Computed values

1. SiC (Pm): PBE mean nearest-neighbour (NN) distance of carbon for a coordination number of 4 1.851 Å
2. TiC2O6 (C222, #21): PBE mean nearest-neighbour (NN) distance of carbon for a coordination number of 4 1.398 Å